First-principles data

Zr2SnP (space group P63/mmc)
functional: PET-OMat-S (machine-learned potential)
enthalpy of formation: -1.0 eV/atom

K2CAs2 (space group C2/m)
functional: optB86b-vdW
enthalpy of formation: 0.0 eV/atom

In2Al10AsP7Sb4 (space group Cm)
functional: DFT (r2SCAN)
enthalpy of formation: -0.4 eV/atom

C14H10Al2Cl4O4 (space group P-1)
functional: r²SCAN+D3(BJ)
enthalpy of formation: -0.7 eV/atom

Ta3Hf2Nb3C8 (space group P2/m)
functional: DFT (r2SCAN)
enthalpy of formation: -0.8 eV/atom

Os2Sc (space group Fd-3m)
functional: DFT (LDA)
enthalpy of formation: -0.3 eV/atom

ZrTiSe6 (space group P-1)
functional: DFT (LDA)
remark: doubtful: it includes the strain energy of another functional's geometry
enthalpy of formation: -1.0 eV/atom

Pb2H2Cl4 (space group P2_1/c)
functional: LAK
remark: doubtful: it includes the strain energy of another functional's geometry
enthalpy of formation: -0.8 eV/atom

PdBaS3 (space group P6_3/mmc)
functional: DFT-PBEsol
enthalpy of formation: -1.0 eV/atom

Au3POSe3 (space group Cm)
functional: DFT-PBEsol
enthalpy of formation: -0.2 eV/atom

Zn7CaO12 (space group Im-3)
functional: WC
remark: doubtful: it includes the strain energy of another functional's geometry
enthalpy of formation: -1.0 eV/atom

AgGe2As3 (space group Cc)
functional: WC
remark: doubtful: it includes the strain energy of another functional's geometry
enthalpy of formation: 0.1 eV/atom